DFT results

formula & symmetry & method & result \\
\hline
La5Ge3C & P63/mcm & DFT (r2SCAN) & net magnetic moment μ 0.00 μB per atom \\
Li$_3$MgNi$_4$O$_8$ & P$\bar{1}$ & DFT (r2SCAN) & mean atomic volume 8.5 Å^3/atom \\